DFT results

With PBEsol on HSE06 geometries, we obtain for an Os-for-In substitution (Os_In) in c-In2O3 (charge +1, spin 1, on the In site with 6 O at a mean 2.18 Å, about Ci symmetry, nucleus: In with 6 O at 2.12 to 2.29 Å, 3.36 Å from the atom with the most spin, mean of 2 alike) (remark: the isotropic part lacks core polarization) an isotropic ¹¹⁵In hyperfine coupling a of 128 MHz and an axial ¹¹⁵In hyperfine coupling b (A∥ = a + 2b) of 4.19 MHz.